crystal, space group, case, theory, result
W, "Im-3m, no. 229", "V replacing W at a ⟨100⟩ dislocation of edge character, Burgers vector ⟨100⟩, line along ⟨011⟩, glide plane (011), one defect per 8.9 Å of line", DFT-PBEsol, bulk value of the shortest V bond length 2.71 Å; Löwdin charge of V in the bulk 0.33 e
BN, "F-43m, no. 216", "B-site V at a perfect (undissociated) screw dislocation, Burgers vector 1/2⟨110⟩, line along ⟨110⟩, lowest core structure found, one defect per 10.2 Å of line", DFT-r2SCAN, "shortest bond length of V at the dislocation core in the 0 charge state 1.81 Å; Löwdin atomic charge of V at the dislocation core (defect charge state 0) 1.16 e; Hirshfeld-projected atomic moment of vanadium at the dislocation core for defect charge 0 1.63 μB; separation between the most favourable binding site and the centre of the dislocation core in charge state 0 2.4 Å; excess Voronoi volume, in the undecorated dislocation core, of the lowest-energy site for defect charge 0 4.6 %"